At the HSE06 on r2SCAN geometries level, β-Ga2O3 (C2/m) with Mn on 8.33% of the Ga sites (3.2×10²¹ cm⁻³) (periodic array of neutral dopants, site beside 6 O, at the undoped r2SCAN lattice, site symmetry m, no spin-orbit coupling) (remark: not checked against measurements; another form is close in energy, and other methods may prefer it) shows a calculated mean energy of the lowest majority-channel dopant-induced gap band relative to the valence-band maximum of 1.22 eV, a calculated bottom of the lowest in-gap impurity band (majority spin) above the VBM of 1.07 eV, a calculated E_top − E_VBM of the lowest majority-spin in-gap impurity band of 1.44 eV, an occupancy of the lowest majority-spin impurity band in the band gap of 100 %, a localization on Mn of the lowest majority-spin impurity band in the gap of 46 % and a weight on atoms neighboring Mn of the lowest majority-spin impurity band in the band gap of 44 %.
According to TASK on r2SCAN geometries, InGaZnO4 (space group R3m) doped with 1.4×10²¹ cm⁻³ Re on 11.1% of the Zn sites (crystal with Ga and Zn in separate layers, periodic array of neutral dopants, at the undoped r2SCAN lattice, site symmetry 1, no spin-orbit coupling) (remark: not checked against measurements; another form is close in energy, and other methods may prefer it) has a calculated mean energy of the lowest majority-channel dopant-induced gap band relative to the valence-band maximum of 0.93 eV, a calculated bottom of the lowest in-gap impurity band (majority spin) above the VBM of 0.91 eV, a calculated E_top − E_VBM of the lowest majority-spin in-gap impurity band of 0.94 eV, an occupancy of the lowest majority-spin impurity band in the band gap of 100 %, a localization on Re of the lowest majority-spin impurity band in the gap of 68 % and a weight on atoms neighboring Re of the lowest majority-spin impurity band in the band gap of 18 %.
At the TASK on r2SCAN geometries level, 4H-SiC:Mn (P63mc, [Mn] = 3.0×10²¹ cm⁻³, 6.25% of C sites) (periodic array of neutral dopants, site beside 4 Si (hexagonal), at the undoped r2SCAN lattice, site symmetry m, no spin-orbit coupling) (remark: not checked against measurements; another form is close in energy, and other methods may prefer it) shows a calculated mean energy of the lowest majority-channel dopant-induced gap band relative to the valence-band maximum of 0.23 eV, a calculated bottom of the lowest in-gap impurity band (majority spin) above the VBM of -0.03 eV, a calculated E_top − E_VBM of the lowest majority-spin in-gap impurity band of 0.54 eV, an occupancy of the lowest majority-spin impurity band in the band gap of 100 %, a localization on Mn of the lowest majority-spin impurity band in the gap of 64 % and a weight on atoms neighboring Mn of the lowest majority-spin impurity band in the band gap of 12 %.
According to LAK on r2SCAN geometries, MgZnO2 (Pmc21) with Mo on 6.25% of the Mg sites (1.3×10²¹ cm⁻³) (ordered alloy, periodic array of neutral dopants, at the undoped r2SCAN lattice, site symmetry 1, no spin-orbit coupling) (remark: not checked against measurements; another form is close in energy, and other methods may prefer it) has a calculated mean energy of the lowest majority-channel dopant-induced gap band relative to the valence-band maximum of 1.67 eV, a calculated bottom of the lowest in-gap impurity band (majority spin) above the VBM of 1.57 eV, a calculated E_top − E_VBM of the lowest majority-spin in-gap impurity band of 1.78 eV, an occupancy of the lowest majority-spin impurity band in the band gap of 100 %, a localization on Mo of the lowest majority-spin impurity band in the gap of 75 % and a weight on atoms neighboring Mo of the lowest majority-spin impurity band in the band gap of 17 %.